Simulation summary

| formula | system | functional | remark | common logarithm of the forward reaction rate coefficient (per second, from the adsorbed state) at 250 °C |
|---|---|---|---|---|
| bare Ru(0001) | reaction HfCp(NMe2)3 → Hf(C5H5)(NMe2)2* + NMe2* (HfCp(NMe2)3 = (cyclopentadienyl)tris(dimethylamido)hafnium) at a full inhibitor layer of ethanol (bound by EtOH → C2H5O* + ½ H2; 5.7 per nm²), less one molecule per cell,, 1.57 nm² cell, gas at 10 Pa | transition-state theory on optB88-vdW//r2SCAN+rVV10 | not checked against measurements; an unconfirmed saddle; the inhibitors move aside, over an unknown barrier; with estimated vibrations | -4.4 |
| methylated amorphous SiO2 (a model of SiOCH), with 2.8 Si-CH3 and 1.4 OH per nm², carrying the product of Ru(chd)(CO)3 → Ru(chd)(CO)2* + CO | reaction Ru(chd)(CO)2* + H2 → Ru(chd)(CO)(H2)* + CO, 1.45 nm² periodic slab, gas held at 10 Pa | transition-state theory on HSE06-D3(BJ)//r2SCAN+rVV10 | not checked against measurements; an approximate top, which may be no true saddle; an unconfirmed saddle; one patch of a glass that a learned potential made; the slab may have a lower form; with estimated vibrations | -3.9 |
| non-crystalline Si$_{3}$N$_{4}$ with 4.3 surface NH$_{2}$ and 4.3 surface NH per square nanometer | reaction N-H* + Hf(NMe2)4 → N-Hf(NMe2)3* + HNMe2 (Hf(NMe2)4 = tetrakis(dimethylamido)hafnium) at a full inhibitor layer of butyltrihydroxysilane (bound by Si(nBu)(OH)3 + NH2* → SiC4H11O3* + NH3; 3.4 per nm²), 1.16 nm² periodic slab, gas held at 10 Pa | transition-state theory on optB88-vdW//r2SCAN+rVV10 | not checked against measurements; from a constrained structure, not a true saddle; its edge-sharing tetrahedra may be unusually reactive; one patch of a glass that a learned potential made; the slab has a lower form; with estimated vibrations | -59.6 |
| bare (100) face of TiN | reaction [C2H5O]* + Ru(EtCp)2 → EtCp* + [C2H5O]Ru(EtCp) (Ru(EtCp)2 = bis(ethylcyclopentadienyl)ruthenium) at a full inhibitor layer of ethanol (bound by EtOH → C2H5O* + ½ H2; 6.7 per nm²), 1.78 nm² periodic slab, gas held at 10 Pa | transition-state theory on optB88-vdW//r2SCAN+rVV10 | not checked against measurements; from a constrained structure, not a true saddle; with estimated vibrations | -70.5 |
| Si(110) surface with each topmost Si atom capped by one hydrogen atom | reaction Si2H6 → SiH2(SiH3)* + H* (opening one of the surface's Si-Si bonds), 1.25 nm² periodic slab, gas held at 10 Pa | transition-state theory on rev-vdW-DF2//r2SCAN+rVV10 | this method missed its lab check on sticking probabilities; with estimated vibrations | -11.0 |
| amorphous Al2O3 with 7.2 OH per nm², carrying the product of O-H* + MoOCl4 → O-MoOCl3* + HCl | reaction MoOCl3* + H2 → MoHCl3(OH)*, 1.11 nm² cell, gas at 10 Pa | transition-state theory on HSE06-D3(BJ)//r2SCAN+rVV10 | not checked against measurements; one patch of a glass that a learned potential made; the slab has a lower form; with estimated vibrations | -7.8 |
| Cu native-oxide surrogate, Cu$_{2}$O(100) with 5.6 bridging OH per square nanometer | reaction O-[C3H9Si]* + Ru(EtCp)2 → O-Ru(EtCp)* + [C3H9Si]EtCp (Ru(EtCp)2 = bis(ethylcyclopentadienyl)ruthenium) at a full inhibitor layer of (dimethylamino)trimethylsilane (bound by SiMe3(NMe2) + H* → SiC3H9* + C2H7N; 2.8 per nm²), 1.43 nm² periodic slab, gas held at 10 Pa | transition-state theory on rev-vdW-DF2//r2SCAN+rVV10 | not checked against measurements; from a constrained structure, not a true saddle; with estimated vibrations | -40.6 |
| 4H-SiC(0001), with one H on each top Si atom | reaction Si-H* + HfCl4 → Si-HfCl3* + HCl, 0.98 nm² cell, gas at 10 Pa | transition-state theory on rev-vdW-DF2//r2SCAN+rVV10 | this method missed its lab check on sticking probabilities; on the hexagonally stacked one of this polytype's two terraces; with estimated vibrations | -14.2 |
| amorphous InGaZnO4 with 6.9 OH per nm² | reaction [C4H9S]* + Hf(NMe2)4 → NMe2* + [C4H9S]Hf(NMe2)3 (Hf(NMe2)4 = tetrakis(dimethylamido)hafnium) at a full inhibitor layer of butanethiol (bound by BuSH + OH* → C4H9S* + H2O; 5.2 per nm²), less one molecule per cell,, 1.16 nm² cell, gas at 10 Pa | transition-state theory on optB88-vdW//r2SCAN+rVV10 | not checked against measurements; from a constrained structure, not a true saddle; one patch of a glass that a learned potential made; the slab has a lower form; with estimated vibrations | -5.8 |
| pristine W(110) | reaction [C2H5O]* + HfCp(NMe2)3 → NMe2* + [C2H5O]Hf(C5H5)(NMe2)2 (HfCp(NMe2)3 = (cyclopentadienyl)tris(dimethylamido)hafnium) at a full inhibitor layer of ethanol (bound by EtOH → C2H5O* + ½ H2; 6.7 per nm²), less one molecule per cell,, 1.48 nm² periodic slab, gas held at 10 Pa | transition-state theory on rev-vdW-DF2//r2SCAN+rVV10 | not checked against measurements; a structure isn't fully relaxed; from a constrained structure, not a true saddle; its electronic state is in doubt; the reference layer relaxed to a lower form; with estimated vibrations | -31.1 |
| amorphous HfO2 with 6.7 OH per nm² | reaction [C2F3O2]* + HfCl4 → Cl* + [C2F3O2]HfCl3* at a full inhibitor layer of CF3COOH (bound by CF3COOH + OH* → C2O2F3* + H2O; 4.2 per nm²), less one molecule per cell,, 1.19 nm² cell, gas at 10 Pa | transition-state theory on ωB97M-V//r2SCAN+rVV10 | not checked against measurements; an unconfirmed saddle; one patch of a glass that a learned potential made; with estimated vibrations | 6.9 |
| pristine Cu(111) | reaction Ru(EtCp)2 → Ru(EtCp)* + EtCp* (Ru(EtCp)2 = bis(ethylcyclopentadienyl)ruthenium) at a full inhibitor layer of 3-hexyne (bound by hexyne → C6H9* + ½ H2; 2.7 per nm²), 1.48 nm² periodic slab, gas held at 10 Pa | transition-state theory on optB88-vdW//r2SCAN+rVV10 | not checked against measurements; a surface atom is drawn up, over an unknown barrier; from a constrained structure, not a true saddle; with estimated vibrations | -16.8 |